DFT results

| Crystal | Space group | System | experiment | Theory | Calculated VBM–CBM gap [eV] |
|---|---|---|---|---|---|
| SiGe3 | P-4m2 | -3% biaxial strain in the (001) plane, other dimensions held | - | DFT-HSE06 | 0.79 |
| h-boron nitride | P63/mmc, No. 194 | -2% uniaxial strain along [11-20] | unstrained BN (hexagonal, P63/mmc): band gap = 6.5 eV (approximate) | GW (G0W0 from PBE) | 5.15 |